Computed values

crystal	system	method	remark	quadrupole coupling C_Q of ⁷¹Ga [MHz]
am-InGaZnO4	Ga atom (bonded to 6 O at 1.92 to 2.09 Å), no defects, quench #4	r2SCAN with semicore states	such values missed their lab check; a learned potential made the glass	14.2